* glassy InGaZnO4, O atom (bonded to 1 In and 2 Ga; 3.51 Å from the defect) at interstitial H (charge -1; as a hydroxyl; nearest metals Ga at 2.6 Å, Zn at 2.6 Å, Zn at 2.8 Å, In at 2.9 Å and In at 3.1 Å): DFT-r2SCAN (remark: not checked against measurements; a learned potential made the glass; metals trap two of the electrons, and in HSE06 such forms are almost never as stable as charge +1; without the cell's charged background, about 0.2 eV higher per unit of positive charge; with the core hole its sign may differ) initial-state oxygen 1s core-electron binding energy minus its mean value in the film without defects -0.26 eV, change in the atom's initial-state O 1s binding energy on introducing the defect 0.02 eV